Calculated properties

r²SCAN+rVV10 with HSE06 band edges run on Pr(0001) on CaBr2(010) (remark: this method failed a lab check: a barrier's change between two metals on one substrate; 4f levels left out) finished: Schottky barrier to the conduction band = 1.72 eV, Schottky barrier to the valence band = 4.17 eV
r²SCAN+rVV10 with HSE06 band edges run on monolayer α-In2Se3 (tetrahedral In down) on TiSe2 (remark: this method failed a lab check: a barrier's change between two contacts, against spectra) finished: Schottky barrier to the conduction band = 1.28 eV, Schottky barrier to the valence band = 0.255 eV
r²SCAN+rVV10 with HSE06 band edges run on Au(111) on CsN3(100) (remark: this method failed a lab check: a barrier's change between two metals on one substrate) finished: Schottky barrier to the conduction band = 3.42 eV, Schottky barrier to the valence band = 1.99 eV
r²SCAN with HSE06 band edges run on K/CdTe(110) interface (remark: this method failed a lab check: a barrier's change between two contacts on one III–V crystal; this method failed a lab check: a barrier's change between two nitrides or other such compounds on Si or Ge) finished: Schottky barrier to the conduction band = -0.464 eV, Schottky barrier to the valence band = 1.71 eV
r²SCAN+rVV10 with HSE06 band edges run on TaN(10-10) (P-6m2) on Cs2SnCl6(100) (remark: this method failed a lab check: a barrier's change between two metals on one substrate) finished: Schottky barrier to the conduction band = 2.64 eV, Schottky barrier to the valence band = 1.28 eV
r²SCAN+rVV10 with HSE06 band edges run on hexagonal YSi2(10-11) on TaON(100) (remark: this method failed a lab check: a barrier's change between two metals on one substrate) finished: Schottky barrier to the conduction band = 0.306 eV, Schottky barrier to the valence band = 2.77 eV
r²SCAN+rVV10 with HSE06 band edges run on AuZn(100) on Ba2ZnBi2(010) (remark: this method failed a lab check: a barrier's change between two metals on one substrate) finished: Schottky barrier to the conduction band = 0.131 eV, Schottky barrier to the valence band = -0.0993 eV
r²SCAN+rVV10 with HSE06 band edges run on Al(110) on OsAs2(010), lattice match 3 (remark: this method failed a lab check: a barrier's change between two metals on one substrate) finished: Schottky barrier to the conduction band = 0.230 eV, Schottky barrier to the valence band = 1.02 eV